Calculated properties

non-defect O atom near the interface of a-InGaZn4O7 with an a-HfO2 overlayer, 4.0 Å into the amorphous InGaZn4O7 from interface 1, total charge +1, reaction: O-H → H on another O, sought towards the channel's middle by HSE06 + transition-state theory with a kT/h prefactor (remark: one path at one site in one model; may include a change elsewhere in the stack; not checked against measurements) → common logarithm of the forward rate coefficient in s⁻¹, with zero-point correction, at 125 °C 3.7, common logarithm of the forward rate coefficient in s⁻¹, with zero-point correction, at 400 °C 7.7, log10(k_reverse [s⁻¹]) at 125 °C, incl. ZPE -0.7, log10(k_reverse [s⁻¹]) at 400 °C, incl. ZPE 5.1
gas-phase dissociative electron attachment e⁻ + TiF4(py) → TiF3(py)⁻ + F, py: pyridine by ωB97M-V//ωB97X-D3(BJ) (remark: not checked against measurements; a ground state's spin is unsure) → Eth (thermochemical, 0 K) 4.20 eV
the reaction CHOH* → HCO* + H* on Ru(0001) by optB88-vdW//rev-vdW-DF2 (remark: the same calculation in rev-vdW-DF2 missed its lab check) → transition-state energy relative to the adsorbed reactant 0.77 eV
free-standing (001)-cut membrane of rutile-structured TiO2 (P42/mnm) comprising 7 cationic layers, clean slab by r2SCAN+rVV10 (remark: not checked against measurements) → mean cation–O bond length for 2-coordinate O at the surface 1.87 Å, ⟨q_Bader⟩ of surface O_2c -1.14 e
dissociative electron attachment to gas-phase AlO(OH) yielding O⁻ and Al(OH) by CCSD(T)//ωB97X-D3(BJ) (remark: not checked against measurements) → Eth (thermochemical, 0 K) 2.96 eV
TiBr4/C54-TiSi2(001), clean surface, non-dissociative adsorption, θ = 0.64 nm⁻² by r2SCAN+rVV10 (remark: partly dissociated, with a bond stretched by over 18%; the thin slab distorts; the surface is metastable, as it has a lower form) → E_def,surf 0.49 eV, distortion energy of the adsorbate, E_dist,ads 4.21 eV, adsorbate-surface interaction energy E_int at the adsorbed geometry -9.50 eV, nonlocal dispersion contribution to the adsorption energy -0.70 eV, change in zero-point energy upon adsorption 0.00 eV, highest harmonic wavenumber of the adsorbate 432 1/cm
bare cubic TaN(100), distorted, C atom (in C3H10NSi; bonded to 3 H and Si; one of 2 alike) of reacted SiMe3(NHSiMe3) (split into C3H10NSi (on Ta) and C3H9Si (on Ta)), coverage 0.65 per nm² by r2SCAN+rVV10 (remark: the thin slab distorts; the surface is metastable, as it has a lower form; other products may be lower) → bond length d(C-H) 1.09 Å, bond length d(C-Si) 1.87 Å, vertical distance above the highest heavy atom of the adsorbate-free surface 4.3 Å
aqueous species Si(NH2)F2–N(SiH3)2, reactant state, dash marks the bond to be attacked by B3LYP-D4/C-PCM → Si-N bond distance (bond to the leaving group) 1.698 Å
β1-Ni3Si by RPBE//rev-vdW-DF2 (remark: not checked against measurements) → ΔfG at T = 200 °C within the harmonic approximation -0.436 eV per atom, ΔfG at T = 300 °C within the harmonic approximation -0.437 eV per atom, ΔfG at T = 400 °C within the harmonic approximation -0.438 eV per atom
amorphous In-Ga-Zn oxide (In:Ga:Zn = 1:3:2), O atom (bonded to 2 Ga and 1 Zn; to 3 Ga without the defect; 1.59 Å from the defect) at an O vacancy holding one H (charge +1; as H on metal; the missing O was bonded to 2 Ga and 1 Zn; nearest metals Ga at 1.7 Å, Zn at 1.9 Å, Ga at 2.1 Å, Ga at 2.9 Å and In at 3.5 Å) by r²SCAN (remark: such values missed their lab check; a learned potential made the glass) → electric quadrupole coupling constant C_Q of the O-17 nucleus 5.06 MHz, asymmetry ηQ of the quadrupole coupling tensor 0.47
tetragonal P4mm PbTiO3(001) slab between two Rh-terminated RhAl(001) contacts held at the same potential, 16 cation planes thick, ending in TiO2 below and PbO above, CsCl-type RhAl strained to fit the film, abrupt single-domain model, polarized away from the top interface, planes counted from the interface that the polarization points away from by r2SCAN+rVV10 (remark: not checked against measurements; the electrode is strained by up to 7.8%) → PDOS of cation plane 1 at the Fermi level 0.23 per eV per cation, PDOS of cation plane 2 at the Fermi level 0.080 per eV per cation, PDOS of cation plane 3 at the Fermi level 0.011 per eV per cation, PDOS of cation plane 4 at the Fermi level 0.0036 per eV per cation, PDOS of cation plane 5 at the Fermi level 0.00047 per eV per cation, PDOS of cation plane 6 at the Fermi level 0.00020 per eV per cation
single Ag-for-Ir substitution 2.3 Å under the mixed Al–Ir termination of IrAl(110) by r2SCAN+rVV10 on rescaled rev-vdW-DF2 geometries (remark: the same calculation in rev-vdW-DF2 missed its lab check on pure metals) → substitution energy E_sub (Ag on the Ir site, elemental solid reference states) 1.87 eV, segregation energy relative to the equivalent site 4.4 Å below the surface (negative if this site is favored) -0.63 eV